{"formula": "a-InGaZnO (In:Ga:Zn = 2:1:2)", "case": "O atom (bonded to 3 In and 1 Ga; to 2 In and 1 Ga without the defect; 3.21 Å from the defect) at an O vacancy (charge 0; the missing O was bonded to 2 In, 1 Ga and 1 Zn; nearest metals Zn at 1.5 Å, Ga at 1.6 Å, In at 2.7 Å, In at 2.7 Å and Zn at 3.2 Å)", "xc": "r²SCAN", "remark": "not checked against measurements; a learned potential made the glass; with the core hole its sign may differ", "initial-state chemical shift of the O 1s binding energy from its mean in the defect-free film [eV]": 0.07, "O 1s binding energy shift without final-state effects, relative to the same atom in the absence of the defect [eV]": 0.05}
{"formula": "the gas-phase ion-pair formation e⁻ + NbPhCl4 → NbPhCl3⁺ + Cl⁻ + e⁻", "xc": "B2GP-PLYP-D3(BJ)//ωB97X-D3(BJ)", "remark": "not checked against measurements", "thermodynamic threshold energy at 0 K [eV]": 6.61}
{"formula": "N_O defect near the Al2O3-on-GaN(0001) interface", "case": "1.8 Å into the amorphous Al2O3 from interface 2, the N face, (000-1), of GaN against Al2O3, at a site bonded to 3 Al, Fermi level at the VBM of GaN, against N2 molecules and O2 molecules", "xc": "HSE06", "remark": "one site in one model; not checked against measurements", "defect formation energy E_f for q = +1 [eV]": 4.65, "defect formation energy E_f for q = 0 [eV]": 5.19}
{"formula": "Sb2Te3", "sg": "R-3m", "case": "tetradymite structure, in tension along [2-1-10], other stresses relaxed", "xc": "r2SCAN+rVV10", "remark": "this method missed its lab check; in r2SCAN+rVV10 an instability sets in before the peak", "ideal tensile strength (first maximum of the true stress) [GPa]": 7.58, "ideal strength to Young's modulus ratio": 0.133}
{"formula": "a-InGaZnO (In:Ga:Zn = 3:1:2)", "case": "O atom (of those within 4 Å) whose 1s level changes most at an O vacancy (charge +2)", "xc": "LAK with a full core hole on r2SCAN geometries", "remark": "such values missed their lab check; a learned potential made the glass; some sites aren't minima in HSE06; some sites include a lasting rearrangement of the glass", "arithmetic mean of the oxygen K-edge onsets of 29 sites (defined at 0.25 Mb, 1 eV spectral broadening, energy axis calibrated with the measured ZnO peak) [eV]": 531.62, "29-site minimum of the O K-shell photoabsorption threshold Eth (0.25 Mb crossing, 1 eV smearing, calibrated to the experimental ZnO peak position) [eV]": 530.40, "max E_onset of the O K edge (29 sites, σ_abs = 0.25 Mb, broadening 1 eV, aligned to exp. ZnO peak) [eV]": 532.56, "spread (1 s.d.) of the X-ray absorption onset at the oxygen K edge among 29 sites [eV]": 0.53, "mean O K-edge NEXAFS onset of the 6 sites having 2 In, 1 Ga and 1 Zn as bonded neighbours (threshold of 0.25 Mb, spectra broadened by 1 eV and calibrated to the experimental peak of ZnO) [eV]": 531.87, "onset energy of oxygen K-shell absorption (0.25 Mb crossing, 1 eV spectral broadening, calibrated with the measured ZnO peak, average of the 5 atoms with bonds to 2 In and 2 Zn) [eV]": 531.34}
{"formula": "chd adsorbed on Ru(0001) precovered with 1.3 dmpd per nm²", "case": "1.59 nm² cell, chd: 1,3-cyclohexadiene, dmpd: 2,4-dimethylpentadienyl", "xc": "rev-vdW-DF2", "net charge of the adsorbed species by Bader analysis [e]": -0.42, "adsorbate-induced work function change [eV]": -0.33, "harmonic ν_max of the adsorbate [cm^-1]": 3044}
{"formula": "initially clean NiSi(010) (Pnma setting, b the shortest axis) after adsorption of 21.3 O/nm²", "case": "1.13 nm² cell", "xc": "rev-vdW-DF2//r2SCAN+rVV10", "remark": "a rebuilt layer, which a real surface needn't reach; the starting surface has a lower form", "vacuum level relative to the Fermi level [eV]": 5.57, "change in surface work function compared with the surface before modification [eV]": 0.70}
{"formula": "(101)-oriented alpha-cristobalite SiO2 with 4.9 Q3 Si-OH surface sites per nm²", "case": "band of the Si-O stretch of O bonded to Hf and Si (mixed with the Hf-O stretch of O bonded to Hf and Si; motion of the slab's own bonds; one mode per cell) at the reacting site after the step O-Hf(C5H5)(OH)2* + H2O → O-Hf(OH)3* + CpH (earlier: HfCp(NMe2)3 binds at O-H and loses NMe2 as HNMe2, then H2O replaces the grafted group's NMe2 with OH, releasing HNMe2 (twice)), 1.6 nm² cell", "xc": "r2SCAN+rVV10", "remark": "such values missed their lab check in r2SCAN+rVV10; the product may have lower forms", "harmonic vibrational frequency [cm^-1]": 1060, "harmonic wavenumber after deuteration (H → D) [cm^-1]": 1067}
{"formula": "rutile-type TiO2(110) slab with 7.8 HBr per nm² adsorbed on its originally bare surface", "case": "removal of one surface atom as H2O(g), 1.15 nm² cell", "xc": "HSE06//r2SCAN+rVV10", "remark": "not checked against measurements; a rebuilt layer, which a real surface needn't reach; an upper bound; sensitive to the slab's thickness", "lowest removal energy found among the sites, with any ligands supplied by the surface [eV]": 0.50}
{"formula": "Y-O bond breaking by HF(aq) in Y2O3 modeled as an Y(OH)2(H2O)-OY(OH)2(H2O) cluster", "case": "3 further explicit waters, etchant at 1 mol/L, a path on which the metal first binds the new group", "xc": "r2SCAN-D4/SMD//B3LYP-D4", "remark": "this method missed its lab check; includes the metal's uptake of water; the metal may hold too few waters; forms with a further bridge, which can be much lower, were left out", "free energy of the product complex with respect to the isolated reactants at 25 °C [kJ/mol]": -108.6}
{"formula": "wurtzite beryllium oxide", "case": "point defect F_O, net spin 1 μB at charge -2 and 0 μB at charge -3, in a metastable form at charge -3", "xc": "HSE06 + one-dimensional multiphonon theory", "remark": "one charge is never the lowest (negative U); the repulsion is overstated; such values missed their lab check badly, and real capture can be far faster", "σn (direct multiphonon, 300 K, q = -2) [cm²]": 2.3e-24, "σn (direct multiphonon, 450 K, q = -2) [cm²]": 9.6e-23, "direct multiphonon rate coefficient for electron capture at T = 300 K into the defect with initial charge q = -2 [cm³/s]": 3.5e-17}
{"formula": "β-ZrF4(100) with one additional formula unit of ZrF4", "case": "reaction Zr(NMe3)* + NMe3(g) → Zr(NMe3)2* at the added Zr atom (originally bonded to 6 F), 1.54 nm² cell", "xc": "r2SCAN+rVV10", "remark": "not checked against measurements", "reaction energy of the ligand uptake step [eV]": -1.18}
{"formula": "amorphous GaZnO_x (Ga/Zn = 2/1)", "case": "Ga atom (bonded to 4 O at 1.83 to 1.87 Å) (the lower in coupling of 2 such), defect-free, quenched sample 3", "xc": "r2SCAN with semicore states", "remark": "such values missed their lab check; a learned potential made the glass", "⁷¹Ga quadrupole coupling C_Q (eQV_zz/h) [MHz]": -18.2}
{"formula": "β-gallium(III) oxide", "sg": "C2/m", "case": "S_O–V_O pair, on the O site with 3 Ga neighbours at a mean 1.91 Å and the O site with 4 Ga neighbours at a mean 2.01 Å, net spin 1 μB at charge +3 and 0 μB at charge +2", "xc": "DD-r2SCAN", "remark": "one charge is never the lowest (negative U); the same atoms are lower as another defect; the pair isn't bound at some charges; such barriers missed their lab check, and real ones can be far lower", "Marcus barrier height for electron trapping at the defect with charge +3 [eV]": 1.98}
{"formula": "a-InGaZnO (In:Ga:Zn = 1:1:4)", "case": "O atom (neighbours Ga at 1.81 Å (which has 4 O), Zn at 1.95 Å (4 O), Zn at 1.95 Å (4 O)), defect-free, quenched sample 5, 1 eV broadening, energy scale calibrated to ZnO's measured peak", "xc": "r2SCAN with a full core hole", "remark": "such values missed their lab check; a learned potential made the glass", "oxygen K-edge XAS onset (0.25 Mb cross-section threshold) [eV]": 532.05, "centroid energy of the O K-edge absorption spectrum between 528 and 548 eV [eV]": 538.48, "position of the 1st of 3 absorption peaks at the O K edge [eV]": 535.4, "O K-edge photoabsorption peak location (no. 2 of 3) [eV]": 539.8, "energy of the 3rd of 3 peaks in the O K-edge XAS spectrum [eV]": 542.4}
{"formula": "amorphous InGaZnO4 slab bearing 6.9 OH per square nanometer of surface", "case": "band of the torsion of OH bonded to Ga (one mode per cell) at the reacting site before the step O-GaMe2* + H2O → O-GaMe(OH)* + CH4 (earlier: GaMe3 binds at O-H and loses Me as CH4), 1.2 nm² cell", "xc": "r2SCAN+rVV10", "remark": "not checked against measurements; one small patch, and a learned potential made the glass", "IIR per cell (E ⊥ surface) [km/mol]": 12}
{"formula": "ordered Hf0.5Zr0.5O2", "sg": "Pc", "case": "point defect Sr_Hf, polar orthorhombic phase, Hf and Zr in alternate (001) planes, charge -1, spin 1/2, about C1 symmetry, nucleus: Zr with 7 O at 2.03 to 2.29 Å, 4.01 Å from the atom with the most spin", "xc": "r2SCAN on HSE06 geometries", "remark": "this charge is never the stable one", "⁹¹Zr quadrupole coupling constant CQ [MHz]": 23.2, "net unpaired spin inside the atomic Voronoi polyhedron [electrons]": 0.009}
{"formula": "bare Rh(111)", "case": "reaction ZnEt* → Zn* + Et* (further dissociation; following ZnEt2 → ZnEt* + Et*; the grafted Zn is bonded to three Rh of the surface), 0.99 nm² cell", "xc": "RPBE//r2SCAN+rVV10", "remark": "not checked against measurements; its electronic state is in doubt; r2SCAN+rVV10's magnetism here may be an artefact", "reaction energy [eV]": 0.62, "reaction energy to the product at the most stable site found [eV]": 0.43}
{"formula": "an As vacancy near the interface of pseudomorphic In0.5Ga0.5As on InP(001)", "case": "6.6 Å into the In0.5Ga0.5As from interface 1, at a site bonded to 2 Ga + 2 In", "xc": "HSE06", "remark": "one site in one model; one charge is only metastable; the defect moves or rebonds away from this site; not converged with the cell's size; this method missed its lab check; includes rebonding", "ΔQ between the relaxed geometries of charge states -1 and -3 [amu^½ Å]": 12.6}
{"formula": "substitutional Ta on one Si site 5.6 Å below the Si-terminated ZrSi2(021) surface", "case": "axes c < a < b, Ta relaxes off the site", "xc": "BEEF-vdW on rescaled rev-vdW-DF2 geometries", "remark": "the same calculation in rev-vdW-DF2 missed its lab check on pure metals", "substitution energy of Ta for Si relative to bulk Ta and bulk Si [eV]": 1.90}
{"formula": "amorphous InZnO_x (In/Zn = 1/1)", "case": "Zn atom (neighbours O at 1.93, 1.97 and 2.20 Å; H at 1.59 Å; nearest metal Zn at 2.78 Å; 1.59 Å from the defect) at an O vacancy with one H 2.2 Å away (charge -1; as H on metal; the missing O was bonded to 2 In and 1 Zn; the metals nearest to the vacant site are In at 1.6 Å, In at 1.8 Å, Zn at 2.3 Å, In at 3.2 Å and In at 3.3 Å)", "xc": "r²SCAN", "remark": "such values missed their lab check; a learned potential made the glass; the structure isn't a minimum in HSE06; it may ionize in a larger cell; metals trap two of the electrons, and in HSE06 such forms are almost never as stable as charge +1", "C_Q(⁶⁷Zn) [MHz]": 33.4, "η (EFG)": 0.48}
{"formula": "hexagonal gallium nitride", "case": "Zn_Ga–Be_i pair, charge +1, Cs symmetry, local vibrational mode: the highest of 7", "xc": "r²SCAN", "harmonic frequency [cm^-1]": 889}
{"formula": "Ni atom dissolved interstitially in amorphous InGaZnO4", "case": "charge +3, mean over cells", "xc": "HSE06 on r2SCAN geometries", "remark": "not checked against measurements; a learned potential made the glass; an electronic state is unsure; charge or spin leaves the guest in some cells", "Em for migration 10 Å away from the lowest-energy site [eV]": 2.87}
{"formula": "S-covered TiN(100) at a coverage of 2.8 S atoms/nm², starting from the clean surface", "case": "reaction S(g) → S(surface), 0.71 nm² cell", "xc": "rev-vdW-DF2//r2SCAN+rVV10", "remark": "not checked against measurements; a rebuilt layer, which a real surface needn't reach", "mean energy change of the reaction on going from zero to this coverage [eV]": -3.80}
{"formula": "rock-salt magnesium oxide", "case": "point defect C_O, net spin 1 μB at charge +3 and 2 μB at charge +2, in a metastable form at charge +2", "xc": "r²SCAN", "remark": "it has rearranged away from the named sites; one charge is never the lowest (negative U); a lower electronic state was found; such energies were too low in their lab check", "vertical emission energy for radiative electron capture at charge state +3 [eV]": 1.00, "vertical photoionisation energy for electron release from charge state +2 [eV]": 3.98, "vertical luminescence energy for valence-band hole capture, initial defect charge +2 [eV]": 1.72, "E_abs for hole photoemission to the valence band from q = +3 (vertical) [eV]": 4.69}
{"formula": "amorphous InGaO_x (In/Ga = 3/1)", "case": "metal atom (of those within 4 Å) whose 1s level changes most at an O vacancy (charge +2)", "xc": "LAK ΔSCF on r2SCAN geometries", "remark": "not checked against measurements; a learned potential made the glass; without the cell's charged background, about 0.2 eV higher per unit of positive charge; some sites aren't minima in HSE06; some sites include a lasting rearrangement of the glass", "lowest In 3d binding energy shift among 27 In sites with respect to the In average in the defect-free film [eV]": -0.22, "In 3d chemical shift with respect to the average In 3d binding energy in the defect-free film, highest of 27 sites where that atom is indium [eV]": 0.80, "mean shift in In 3d core-electron binding energy (ΔCEBE) across the 6 sites whose first coordination shell is 4 O, measured from the In average in the defect-free film [eV]": 0.53, "mean shift in In 3d core-electron binding energy (ΔCEBE) across the 16 sites whose first coordination shell is 5 O, measured from the In average in the defect-free film [eV]": 0.35, "mean shift in In 3d core-electron binding energy (ΔCEBE) across the 5 sites whose first coordination shell is 6 O, measured from the In average in the defect-free film [eV]": 0.33}
{"formula": "m-zirconium dioxide", "case": "Ge_Zr–Ta_Zr pair, in its lowest form at each charge", "xc": "DD-r2SCAN", "remark": "not checked against measurements", "trace of the relaxation volume tensor for q = -1, EF at the VBM [Å^3]": 4.8, "defect relaxation volume in charge state -1 at EF = E_CBM [Å^3]": 4.5, "linear strain dependence of the formation energy under in-plane biaxial tension on (001), defect charge -1, Fermi level pinned at the valence band edge [meV/%]": -85, "dE_f/dε (uniaxial stress ∥ [100], tensile ε > 0, q = -1, EF = E_VBM) [meV/%]": -77}
{"formula": "aminated m-HfO2(001) carrying 3.8 μ2-NH2 and 3.8 μ2-OH per nm²", "case": "band of the Mo-Cl stretch of Cl bonded to Mo (mixed with the skeletal bend at Hf bonded to N and six O; one mode per cell) at the reacting site after the step N-H* + MoO2Cl2 → N-MoO2Cl* + HCl, 1.1 nm² cell", "xc": "r2SCAN+rVV10", "remark": "the product may have lower forms; less sure, as it couples to atoms that were held", "band composition (share of the assigned motion) [%]": 62}
{"formula": "Sn_Zn defect near the interface between amorphous Al2O3 and the amorphous InGaZn4O7 beneath it", "case": "1.4 Å into the amorphous InGaZn4O7 from interface 2, at a site bonded to 4 O", "xc": "HSE06", "remark": "one site in one model; includes a wider rearrangement of the stack; not converged with the cell's size; this method missed its lab check", "effective U for charge state +1 [eV]": -0.93}
{"formula": "Si dangling bond (backed by two Si and one O) with added SH near the interface of HfO2/SiO2 on Si(001)", "case": "0.5 Å into the Si from interface 4, the lower (001) face of Si against SiO2", "xc": "HSE06", "remark": "one site in one model; the site was built around H, so may be tight; a lower structure may be missing; its depth differs with its charge; not checked against measurements", "binding energy of SH at the defect relative to a free SH radical (positive if bound), same charge 0 before and after [eV]": 3.43, "ΔEb (positive if bound) relative to a free SH radical for EF = E_VBM(Si) [eV]": 3.19, "Eb relative to an isolated SH radical (positive if bound), EF at midgap of Si [eV]": 3.43, "SH-radical binding energy, positive if bound, Fermi level at the conduction-band bottom of Si [eV]": 3.40}
{"formula": "Ta2N", "sg": "P-31m", "case": "interstitial Cd", "xc": "RPBE on r2SCAN geometries", "remark": "not checked against measurements", "heat of solution of Cd from bulk cadmium [eV]": 8.81}
{"formula": "single tungsten atom adsorbed on the Si-terminated (101) facet of C11b-structured WSi2", "case": "ideal cut, lowest-energy termination", "xc": "RPBE", "remark": "not checked against measurements; uses lower magnetic states in which it wasn't relaxed; this ideal face wouldn't be stable in equilibrium; may not be converged with the cell's size", "ΔEf^eff vs. stoichiometric bulk at 300 °C [eV]": 2.11}